Simulation summary

EuHgSn2P2 [No. 164] | r2SCAN+rVV10 | bulk modulus 39 GPa
Os7Si8 [No. 146] | r²SCAN | net magnetic moment 0.00 μB/atom
columbite IrO2 | r²SCAN | bulk modulus 267 GPa
ordered RhCd0.125Zn0.875Sb [No. 71] | r2SCAN+rVV10 | bulk modulus 99 GPa
La2AsP [R-3m] | r2SCAN+rVV10 | volume 28.6 Å³/atom
ZrPtB [No. 164], (0001) face | r²SCAN | work function 4.39 eV
NiB36N36 [P3m1] | r2SCAN+rVV10 | density 2.42 g/cm³ | energy above competing phases 48 meV/atom | cohesive energy 6.88 eV/atom
Tl3TaO4 [No. 44] | r²SCAN | volume 21.5 Å³/atom
RePt4 [No. 87] | r²SCAN | volume 15.0 Å³/atom
Hf4Zr3SbO16 [P1] | r²SCAN | volume 11.5 Å³/atom
Be3TaN3 [No. 194], (10-11) face | r²SCAN (remark: may be polar) | surface energy 1.97 J/m2
Cs2AsP2 [Fmmm] | QSGW with the vertex | band gap by QSGW with the vertex 1.83 eV | least direct gap by QSGW with the vertex 2.01 eV
Sr3Ag2S4 [No. 186] | HSE | calculated least direct gap 2.66 eV | calculated band gap with spin-orbit coupling 2.63 eV
RbY3Hf2O9 [No. 11] | HSE | calculated band gap 5.25 eV
Al3AsS3 [P3m1] | HSE06 with spin-orbit coupling where it matters, at 300 K | density-of-states mass of the holes in HSE06 0.99 mₑ
BaPtSb [No. 194], (11-28) face | r²SCAN | surface energy 0.69 J/m2